Computed values

formula; case; method; result
second intermediate in the aqueous cleavage of the Sn-O bond of Sn(OH)3-OGa(OH)2(H2O) (a cluster model of an oxide of In, Ga, Zn or Sn, such as IGZO or ITO) by HCl; "3 further explicit waters, etchant at 1 mol/L, its parts already together, a path on which the metal first binds the new group; at this point: with the bond whole and a new group other than water on the metal"; ωB97M-V/SMD//B3LYP-D4; "WBI(Sn–O_leaving) 0.40; IAO charge on the central Sn atom 1.84 e; leaving O atom charge (IAO) -0.84 e; Wiberg index of the Sn–Cl bond just formed 0.66"
second transition state in the aqueous cleavage of the Sn-O bond of Sn(OH)3-OGa(OH)2(H2O) (a cluster model of an oxide of In, Ga, Zn or Sn, such as IGZO or ITO) by HF with H3O⁺; "3 further explicit waters, etchant at 1 mol/L, its parts already together, a path on which the metal first binds the new group; at this point: 2 H transfers"; ωB97M-V/SMD//B3LYP-D4; "WBI(Sn–O_leaving) 0.22; IAO charge on the central Sn atom 2.01 e; leaving O atom charge (IAO) -0.74 e"
first transition state in the aqueous cleavage of the Sn-O bond of Sn(OH)3-OGa(OH)2(H2O) (a cluster model of an oxide of In, Ga, Zn or Sn, such as IGZO or ITO) by F⁻; "3 further explicit waters, etchant at 1 mol/L, a path on which the metal first binds the new group; at this point: Sn-F forms and H transfer"; ωB97M-V/SMD//B3LYP-D4; "WBI(Sn–O_leaving) 0.39; IAO charge on the central Sn atom 1.95 e; leaving O atom charge (IAO) -0.85 e; Wiberg index for the partially formed Sn-F bond 0.06"
transition state in the aqueous cleavage of the Sn-O bond of Sn(OH)3-OSn(OH)3 (a cluster model of SnO2) by water; "4 further explicit waters, in pure water, hydrolysis; at this point: Sn-O breaks"; ωB97M-V/SMD//B3LYP-D4; "WBI(Sn–O_leaving) 0.06; IAO charge on the central Sn atom 1.96 e; leaving O atom charge (IAO) -0.90 e"
the second transition state in the aqueous cleavage of the Sn-O bond of Sn(OH)3-OSn(OH)3 (a cluster model of SnO2) by HF; "2 further explicit waters, etchant at 1 mol/L, a path on which the metal first binds the new group; at this point: Sn-O breaks"; ωB97M-V/SMD//B3LYP-D4; "WBI(Sn–O_leaving) 0.04; IAO charge on the central Sn atom 2.03 e; leaving O atom charge (IAO) -0.91 e"
the second intermediate in the aqueous cleavage of the Sn-O bond of Sn(OH)3-OGa(OH)2(H2O) (a cluster model of an oxide of In, Ga, Zn or Sn, such as IGZO or ITO) by HF with H3O⁺; "3 further explicit waters, etchant at 1 mol/L, its parts already together, a path on which the metal first binds the new group; at this point: with the bond whole and a new group other than water on the metal"; ωB97M-V/SMD//B3LYP-D4; "WBI(Sn–O_leaving) 0.15; IAO charge on the central Sn atom 2.02 e; leaving O atom charge (IAO) -0.70 e; Wiberg index of the Sn–F bond just formed 0.50"
intermediate formed during Sn–O scission of the SnO2 model cluster Sn(OH)3-OSn(OH)3 by aqueous HF; "2 further explicit waters, etchant at 1 mol/L, a path on which the metal first binds the new group; at this point: with the bond whole and a new group other than water on the metal"; ωB97M-V/SMD//B3LYP-D4; "WBI(Sn–O_leaving) 0.44; IAO charge on the central Sn atom 2.02 e; leaving O atom charge (IAO) -0.85 e; Wiberg index of the Sn–F bond just formed 0.47"
second transition state in the aqueous cleavage of the Sn-O bond of Sn(OH)3-OZn(OH)(H2O)2 (a cluster model of an oxide of In, Ga, Zn or Sn, such as IGZO or ITO) by F⁻; "3 further explicit waters, etchant at 1 mol/L, a path on which the metal first binds the new group; at this point: Sn-O breaks"; ωB97M-V/SMD//B3LYP-D4; "WBI(Sn–O_leaving) 0.07; IAO charge on the central Sn atom 1.98 e; leaving O atom charge (IAO) -1.10 e"
the first transition state in the aqueous cleavage of the Sn-O bond of Sn(OH)3-OSn(OH)3 (a cluster model of SnO2) by Cl⁻; "3 further explicit waters, etchant at 1 mol/L, a path on which the metal first binds the new group; at this point: Sn-Cl forms"; ωB97M-V/SMD//B3LYP-D4; "WBI(Sn–O_leaving) 0.40; IAO charge on the central Sn atom 1.94 e; leaving O atom charge (IAO) -0.86 e; Wiberg index for the partially formed Sn-Cl bond 0.11"
the second transition state in the aqueous cleavage of the Sn-O bond of Sn(OH)3-OSn(OH)2CH3 (a cluster model of a tin-oxo resist) by F⁻; "3 further explicit waters, etchant at 1 mol/L, a path on which the metal first binds the new group; at this point: Sn-O breaks"; ωB97M-V/SMD//B3LYP-D4; "WBI(Sn–O_leaving) 0.06; IAO charge on the central Sn atom 1.97 e; leaving O atom charge (IAO) -0.92 e"
the third transition state in the aqueous cleavage of the Sn-O bond of Sn(OH)3-OSi(OH)3 (a cluster model of a silicate of Sn) by HF2⁻; "3 further explicit waters, etchant at 1 mol/L, a path on which the metal first binds the new group; at this point: 2 H transfers"; ωB97M-V/SMD//B3LYP-D4; "WBI(Sn–O_leaving) 0.35; IAO charge on the central Sn atom 2.00 e; leaving O atom charge (IAO) -0.96 e"
the first intermediate in the aqueous cleavage of the Sn-O bond of Sn(OH)3-OSn(OH)3 (a cluster model of SnO2) by HO2⁻ (keeping its O-O bond); "3 further explicit waters, etchant at 1 mol/L, a path on which the metal first binds the new group; at this point: with the bond whole and a new group other than water on the metal"; ωB97M-V/SMD//B3LYP-D4; "WBI(Sn–O_leaving) 0.40; IAO charge on the central Sn atom 1.93 e; leaving O atom charge (IAO) -0.87 e"